Simulation summary

With HSE06, we obtain for Ge on Si's site next to interstitial Fe in diamond cubic Si (Fd-3m) (net spin 3 μB at charge +1 and 2 μB at charge 0) (remark: the pair isn't bound at some charges; such values missed their lab check) a luminescence band width at 0 K for capture of an electron by the defect with charge +1 of 0.12 eV and a full width at half maximum of the emission band at 0 K for hole capture at charge 0 of 0.13 eV.
Calculations on boron on the nitrogen site in h-boron nitride (net magnetization 0 μB (q = 0), 1 μB (q = -1)) with DD-r²SCAN (remark: such values missed their lab check) yield a luminescence band width at 0 K for capture of an electron by the defect with charge 0 of 0.42 eV and a full width at half maximum of the emission band at 0 K for hole capture at charge -1 of 0.45 eV.
Calculations on Zn on Cu's site in Cu2O (Pn-3m) (net spin 0 μB at charge +1 and 1 μB at charge 0) with DD-r²SCAN (remark: such values missed their lab check) yield a full width at half maximum of the emission band at 0 K for hole capture at charge 0 of 0.16 eV.
With HSE06, we obtain for a nitrogen–nitrogen defect pair (N_O–N_O) in baddeleyite-type hafnium oxide (3-fold Hf-coordinated O site (mean distance 2.08 Å) and 3-fold Hf-coordinated O site (mean distance 2.08 Å), total magnetic moment 2 μB for q = +2 and 1 μB for q = +1) (remark: the spin is unsure; the host also self-traps holes; such values missed their lab check) a full width at half maximum of the emission band at 0 K for hole capture at charge +1 of 0.56 eV.
With HSE06, we obtain for Au on Ti's site in rutile TiO2 (P42/mnm) (net spin 0 μB at charge -1 and 1 μB at charge -2) (remark: depends on the cell's size; the host also self-traps holes; a lower state was found; such values missed their lab check) a full width at half maximum of the emission band at 0 K for hole capture at charge -2 of 0.58 eV.
With HISS, we obtain for an interstitial carbon atom in baddeleyite (zirconia) (spin state with total moment 0 μB for defect charge 0 and 1 μB for defect charge -1, metastable form of the defect at charge 0) (remark: one charge is never the lowest (negative U); a lower electronic state was found; the host also self-traps holes; such values missed their lab check) a full width at half maximum of the emission band at 0 K for hole capture at charge -1 of 0.64 eV.
Calculations on Cl on C's site next to vanadium (V, which isn't a vacancy) on Si's site in 4H-SiC (P63mc) (on the quasi-cubic site of C and the quasi-cubic site of Si, net spin 1 μB at charge +3 and 2 μB at charge +2) with HSE06 (remark: such values missed their lab check) yield a luminescence band width at 0 K for capture of an electron by the defect with charge +3 of 0.39 eV.
With HSE06, we obtain for silver replacing gallium in cubic gallium phosphide (net magnetization 3 μB (q = +1), 2 μB (q = 0)) (remark: the spin is unsure; such values missed their lab check) a luminescence band width at 0 K for capture of an electron by the defect with charge +1 of 0.13 eV.